Task: estimate the MACE-MPA-0 (machine-learned potential) result for ScInGa2O6 (space group Cm) (+1% biaxial strain in the (001) plane).
Answer: energy relative to the unstrained cell 1.633 meV/atom and mean in-plane stress, positive in tension 2.100 GPa

Task: estimate the rev-vdW-DF2 result for orthorhombic perovskite SZO (space group Pnma, #62) (-0.75% uniaxial strain along [010]).
Answer: energy relative to the unstrained cell 0.645 meV/atom and uniaxial stress, positive in tension -1.946 GPa

Task: estimate the r2SCAN meta-GGA result for the cadmium mercury telluride Cd2HgTe3 (space group I-4m2, #119) (-2.4% biaxial strain in the (001) plane, other dimensions held).
Answer: energy relative to the unstrained cell 12.44 meV/atom and mean in-plane stress, positive in tension -2.338 GPa

Task: estimate the PET-OMat-S (machine-learned potential) result for a sheet of CdTeMoO6 (+3% uniaxial strain in its plane, at right angles to a shortest lattice vector, other dimensions held).
Answer: energy relative to the unstrained cell 2.601 meV/atom and uniaxial stress, positive in tension 2.033 N/m